Simulation summary

transition-state theory on PBEsol gives an Al self-adatom on Al(111) with 25 at.% Mn in the outermost layer (remark: not checked against measurements; the adatom is metastable, as it's lower once it enters or rearranges the surface; a lower route may have been missed; the adatom is partly embedded, or the surface buckles under it; the added element's arrangement is assumed) a rate per path of hopping in the easiest direction (25 °C) of 1.1e-06 s⁻¹, a rate per path of hopping in the easiest direction (100 °C) of 0.0072 s⁻¹, a rate per path of hopping in the easiest direction (250 °C) of 160 s⁻¹ and a rate per path of hopping in the easiest direction (400 °C) of 42000 s⁻¹.
transition-state theory on PBEsol gives a lone W adatom on two epitaxial Pt monolayers strained to the in-plane lattice of the underlying Ru(0001) (remark: not checked against measurements; the adatom is metastable, as it's lower once it enters or rearranges the surface; the added element's arrangement is assumed; the prefactor is assumed, and may be tenfold off; only a scale, as the barrier is under 3 kT) a rate per path of hopping in the easiest direction (400 °C) of 9.5e+11 s⁻¹.
transition-state theory on PBEsol with r2SCAN+rVV10's prefactor gives a single Co adatom on Cu(111) with Ag in a quarter of its top layer (remark: not checked against measurements; the added element's arrangement is assumed) a rate per path of hopping in the easiest direction (25 °C) of 6100 s⁻¹, a rate per path of hopping in the easiest direction (100 °C) of 370000 s⁻¹, a rate per path of hopping in the easiest direction (250 °C) of 3.9e+07 s⁻¹ and a rate per path of hopping in the easiest direction (400 °C) of 5.1e+08 s⁻¹.
transition-state theory on RPBE with PBEsol's prefactor gives a Mn adatom on Ir(110) (remark: the same calculation in r2SCAN+rVV10 missed its lab check on barriers) a rate per path of hopping in the easiest direction (25 °C) of 140000 s⁻¹, a rate per path of hopping in the easiest direction (100 °C) of 4e+06 s⁻¹, a rate per path of hopping in the easiest direction (250 °C) of 1.9e+08 s⁻¹ and a rate per path of hopping in the easiest direction (400 °C) of 1.6e+09 s⁻¹.
transition-state theory on RPBE with r2SCAN+rVV10's prefactor predicts that a single Fe adatom on Au(111) (remark: the same calculation in r2SCAN+rVV10 missed its lab check on barriers; only a scale, as the barrier is under 3 kT) has a rate per path of hopping in the easiest direction (100 °C) of 2.1e+11 s⁻¹, a rate per path of hopping in the easiest direction (250 °C) of 4.4e+11 s⁻¹ and a rate per path of hopping in the easiest direction (400 °C) of 6.8e+11 s⁻¹.
transition-state theory on PBEsol predicts that a Bi adatom on Pd(111) (remark: the same calculation in r2SCAN+rVV10 missed its lab check on barriers; only a scale, as the barrier is under 3 kT) has a rate per path of hopping in the easiest direction (250 °C) of 1.1e+11 s⁻¹ and a rate per path of hopping in the easiest direction (400 °C) of 1.9e+11 s⁻¹.
transition-state theory on rev-vdW-DF2 with r2SCAN+rVV10's prefactor gives an isolated Nb adatom on a 1T-SnS₂ monolayer (remark: the same calculation in r2SCAN+rVV10 missed its lab check on barriers) a rate per path of hopping in the easiest direction (25 °C) of 0.16 s⁻¹, a rate per path of hopping in the easiest direction (100 °C) of 87 s⁻¹, a rate per path of hopping in the easiest direction (250 °C) of 120000 s⁻¹ and a rate per path of hopping in the easiest direction (400 °C) of 6.4e+06 s⁻¹.
transition-state theory on RPBE with r2SCAN+rVV10's prefactor gives a Bi adatom on Mg(0001) (remark: the same calculation in r2SCAN+rVV10 missed its lab check on barriers) a rate per path of hopping in the easiest direction (25 °C) of 5.4e+10 s⁻¹.
transition-state theory on HSE06//r2SCAN+rVV10 with r2SCAN+rVV10's prefactor gives Cu adatom on monolayer WSe₂, biaxial tensile strain ε = 1.5%, single-adatom limit (remark: the same calculation in r2SCAN+rVV10 missed its lab check on barriers; only a scale, as the barrier is under 3 kT) a rate per path of hopping in the easiest direction (250 °C) of 3.8e+11 s⁻¹ and a rate per path of hopping in the easiest direction (400 °C) of 6.8e+11 s⁻¹.
transition-state theory on RPBE with PBEsol's prefactor gives a single W adatom on Mo(110) with Cr in a quarter of its top layer (remark: not checked against measurements; the added element's arrangement is assumed) a rate per path of hopping in the easiest direction (25 °C) of 3.4e-07 s⁻¹, a rate per path of hopping in the easiest direction (100 °C) of 0.0020 s⁻¹, a rate per path of hopping in the easiest direction (250 °C) of 38 s⁻¹ and a rate per path of hopping in the easiest direction (400 °C) of 8900 s⁻¹.
transition-state theory on rev-vdW-DF2 predicts that a single Hf adatom on monolayer MoSe2 (remark: the same calculation in r2SCAN+rVV10 missed its lab check on barriers; the adatom is metastable, as it's lower once it enters or rearranges the surface; assumes that the spin changes freely along the path; functionals disagree on its spin; the prefactor is assumed, and may be tenfold off) has a rate per path of hopping in the easiest direction (25 °C) of 8300 s⁻¹, a rate per path of hopping in the easiest direction (100 °C) of 630000 s⁻¹, a rate per path of hopping in the easiest direction (250 °C) of 9.5e+07 s⁻¹ and a rate per path of hopping in the easiest direction (400 °C) of 1.6e+09 s⁻¹.
transition-state theory on r2SCAN+rVV10 gives a Zr adatom on W(100) (remark: this method missed its lab check on barriers; the slab's magnetism may be an artefact) a rate per path of hopping in the easiest direction (25 °C) of 5.1e-08 s⁻¹, a rate per path of hopping in the easiest direction (100 °C) of 0.00049 s⁻¹, a rate per path of hopping in the easiest direction (250 °C) of 17 s⁻¹ and a rate per path of hopping in the easiest direction (400 °C) of 5600 s⁻¹.
transition-state theory on r2SCAN+rVV10 with PBEsol's prefactor gives a V adatom on Rh(110) (remark: this method missed its lab check on barriers; the adatom is metastable, as it's lower once it enters or rearranges the surface; functionals disagree on its spin; the slab's magnetism may be an artefact; only a scale, as the barrier is under 3 kT) a rate per path of hopping in the easiest direction (250 °C) of 1.3e+11 s⁻¹ and a rate per path of hopping in the easiest direction (400 °C) of 2.3e+11 s⁻¹.
transition-state theory on rev-vdW-DF2 with r2SCAN+rVV10's prefactor predicts that a Sn monomer on bare TaC(100) (remark: the same calculation in r2SCAN+rVV10 missed its lab check on barriers) has a rate per path of hopping in the easiest direction (25 °C) of 580 s⁻¹, a rate per path of hopping in the easiest direction (100 °C) of 43000 s⁻¹, a rate per path of hopping in the easiest direction (250 °C) of 5.8e+06 s⁻¹ and a rate per path of hopping in the easiest direction (400 °C) of 8.9e+07 s⁻¹.
transition-state theory on RPBE with r2SCAN+rVV10's prefactor gives isolated Au(ads) on biaxially strained Ag(111) (ε = −1.5%, compressive) (remark: not checked against measurements; only a scale, as the barrier is under 3 kT) a rate per path of hopping in the easiest direction (25 °C) of 7.5e+10 s⁻¹, a rate per path of hopping in the easiest direction (100 °C) of 1.3e+11 s⁻¹, a rate per path of hopping in the easiest direction (250 °C) of 2.4e+11 s⁻¹ and a rate per path of hopping in the easiest direction (400 °C) of 3.4e+11 s⁻¹.